Computed values

Compound; Symmetry; Case; Method; Remark; Result; measured
rock-salt RbF; -; (110) biaxial strain, ε = -2%; GLLB-SC; -; theoretical Eg (direct) 11.36 eV; unstrained RbF (NaCl structure, Fm-3m): band gap = 10.3 eV
hexagonal La2O3; P-3m1; -; rSCAN; -; theoretical Eg (direct) 4.373 eV; La2O3 (C-form, Ia-3): optical gap = 5.6 eV (film, onset of strong absorption, UV absorption edge)
Ti3Co3SiGe2; P-62c; -; PBEsol; doubtful: it includes the strain energy of another functional's geometry; enthalpy of formation -0.71 eV per atom; -
PdPt2Ni2; Imm2; -; EAM (force field); -; cell volume per atom 13.3 Å^3/atom; -